Simulation summary

Q: What does rev-vdW-DF2//r2SCAN+rVV10 give for the reaction Co* + H(Me2amd)(g) → Co(Me2amd)(g) + 0.5 H2(g) (Me2amd = N,N'-dimethylacetamidinate) at the added Co atom (originally bonded to 3 Co) on adatom on Co(0001) (1.31 nm² slab cell) (remark: not checked against measurements)?
A: The total reaction energy per atom removed is 2.83 eV.